First-principles data

With mBEEF, we obtain for Zn incorporated on the Au sublattice (next to 9 Au and 1 In) in tetragonal Au5In (P4/mmm, tetragonal) (1 in 20) a density of states N(E) averaged over approximately EF ± 0.4 eV of 0.330 states/eV per atom.

Calculations on Sn substituting for Al (5-fold site) in BaZnAl3 (I4mm) (1 in 15) with DFT-PBEsol yield a density of states N(E) averaged over approximately EF ± 0.4 eV of 0.342 states/eV per atom.

With DFT-PBEsol, we obtain for Co substituting for Ni (5-fold site) in La2Ni3ZnSi4 (C222) (1 in 9) a density of states N(E) averaged over approximately EF ± 0.4 eV of 0.474 states/eV per atom.

Calculations on rhombohedral RuCu3O6 (R-3, rhombohedral) with DFT-PBEsol yield a density of states N(E) averaged over approximately EF ± 0.4 eV of 0.629 states/eV per atom, a spin polarization P close to the Fermi level of 6.67 % and a largest atomic spin magnetic moment of 0.661 Bohr magnetons.

Calculations on S substituting for N (site 4 of 5) in In3Ga3N5As (Cm) (1 in 15) with DFT (r2SCAN) yield a density of states N(E) averaged over approximately EF ± 0.4 eV of 0.082 states/eV per atom.

With DFT (r2SCAN), we obtain for a neutral vacancy on the Se sublattice (site 1 of 4) in triclinic Nb4GeSe8 (P-1, triclinic) (26-atom cell) a density of states N(E) averaged over approximately EF ± 0.4 eV of 0.357 states/eV per atom.

Calculations on a neutral vacancy on the Ru sublattice in trigonal Ru2BiO6 (P-31m, trigonal) (27-atom cell) with hybrid DFT (HSE06) yield a density of states N(E) averaged over approximately EF ± 0.4 eV of 0.342 states/eV per atom.

With DFT-PBEsol, we obtain for triclinic Au2SiSb5Se6 (P1, triclinic) (middle pair) a density of states N(E) averaged over approximately EF ± 0.4 eV of 0.331 states/eV per atom.

Calculations on orthorhombic Rh4ScSn7 (Immm, orthorhombic) (close pair) with optPBE-vdW yield a density of states N(E) averaged over approximately EF ± 0.4 eV of 0.435 states/eV per atom.

Calculations on B substituting for C (site 2 of 2) in Ti8C3N4 (C2/m) (1 in 6) with MS0 yield a density of states N(E) averaged over approximately EF ± 0.4 eV of 0.303 states/eV per atom.

Calculations on Pt incorporated on the Ni sublattice in cubic Nb6NiAu (Pm-3, cubic) (1 in 4) with AM05 yield a density of states N(E) averaged over approximately EF ± 0.4 eV of 1.157 states/eV per atom.

Calculations on rhombohedral WTi2Si2C5 (R3m, rhombohedral) with SCAN yield a density of states N(E) averaged over approximately EF ± 0.4 eV of 0.265 states/eV per atom.

Calculations on a neutral Al-on-Y antisite defect (next to 16 Al) in tetragonal Y2CuAl7 (P4mm, tetragonal) (30-atom cell) with optPBE-vdW yield a density of states N(E) averaged over approximately EF ± 0.4 eV of 0.355 states/eV per atom.

With hybrid DFT (HSE06), we obtain for Y incorporated on the Ta sublattice (site 1 of 2) in 6R-tantalum diselenide (1 in 8) (remark: doubtful: the cells may differ in a second way, such as a distortion that only some of them made, so their differences needn't come from the stated change) a density of states N(E) averaged over approximately EF ± 0.4 eV of 0.341 states/eV per atom.

Calculations on rhombohedral PtNi2Si3 (R3m, rhombohedral) with DFT-PBEsol yield a density of states N(E) averaged over approximately EF ± 0.4 eV of 0.412 states/eV per atom.

With DFT-PBEsol, we obtain for a neutral vacancy on the Sn sublattice in orthorhombic SnSi5CGe5 (Pmm2, orthorhombic) (48-atom cell) a density of states N(E) averaged over approximately EF ± 0.4 eV of 0.146 states/eV per atom.